Simulation summary

Within r²SCAN on r²SCAN+rVV10 geometries, a free-standing (111) slab of monoclinic (P21/c) Hf0.5Zr0.5O2 with 5 cation layers (Hf and Zr in alternate planes, with 1 × (3 O replaced by 2 N) on each face per 49 Å² cell) (remark: not checked against measurements) is found to have a magnitude of the vacuum potential step across the slab of 0.04 eV.